DFT results

1. amorphous-phase InGaZnO4, In atom (neighbours O at 2.06, 2.13, 2.17, 2.19, 2.21 and 2.43 Å; nearest metal Ga at 3.02 Å; 4.19 Å from the defect) at an O vacancy (charge +1; the missing O was bonded to 1 Ga and 3 Zn; nearest metals Ga at 1.6 Å, Zn at 2.0 Å, Zn at 2.7 Å, Zn at 2.8 Å and Ga at 3.6 Å): r²SCAN (remark: a learned potential made the glass; this form is never the stable one in HSE06) site-projected s spin magnetisation (PAW sphere) 0.001 electrons, spin-up minus spin-down p occupancy of the atom's PAW sphere 0.000 electrons, local d spin magnetization in the PAW sphere 0.000 electrons